{"compound": "VWO4", "space_group": "I41md, #109", "method": "WC", "remark": "doubtful: it includes the strain energy of another functional's geometry", "mixing energy relative to VO2 and WO2 in the P42/mnm structure [meV/atom]": -40.61}